Calculations on Ta4WVC6 (P3m1) (-3.6% biaxial strain in the (0001) plane) with rev-vdW-DF2 yield a density of electronic states g(E) within roughly 0.4 eV on either side of the Fermi level of 0.359 states/eV per atom, an elastic strain energy of 54.52 meV/atom and an average in-plane normal stress (+ tensile, − compressive) of -24.95 GPa.